Within optB88-vdW//rev-vdW-DF2, the elementary step CH3C(CH3)CH3* + * → CH3C(CH2)CH3* + H* on Ru(10-15) (remark: the same calculation in rev-vdW-DF2 missed its lab check) is found to have an activation energy from the adsorbed reactant of 0.11 eV.